Calculated properties

[r²SCAN] YRu2Zn20 (Fd-3m): mean Bader basin volume (Y) = 15.4 Å³, mean Bader basin volume (Ru) = 17.1 Å³, mean Bader basin volume (Zn) = 14.9 Å³
[r²SCAN] BaPd3In5 (#63): permittivity at 633 nm (ε1) = -8.1, permittivity at 633 nm (ε2) = 11
[r2SCAN+rVV10 shifted to the HSE06 gap] C11H11NO3S2 (#2): refractive index at long wavelengths = 1.94, electronic permittivity = 3.76, refractive index at 589 nm = 2.11, birefringence at long wavelengths = 0.577, birefringence at 589 nm = 0.874, onset of direct absorption at 1 per μm = 2.57 eV
[r²SCAN] Ag2ZnAl (P2/m): interband ε2 (0.5 eV) = 40, interband ε2 (0.75 eV) = 35, interband ε2 (1 eV) = 32, interband ε2 (1.25 eV) = 29, interband ε2 (1.5 eV) = 26, interband ε2 (2 eV) = 20